Computed values

When GaAl3P3Bi [R3m] is calculated with vdW-DF2, the volume is 24.8 Å³/atom.

When Ga₄PBiSb₂ [P-42m, tetragonal] is calculated with rMS-RPBEl, the volume is 27.7 Å³/atom.

We ran HSEsol on the W-Ta-Mo-Al compound W₃TaMo₂Al₂ [Pmm2, orthorhombic] and found that its volume is 15.2 Å³/atom.

When the Fe-Au-Ag compound FeAu₂Ag₆ [P-1, triclinic] is calculated with MACE-MPA-0 (machine-learned potential), the volume is 17.4 Å³/atom.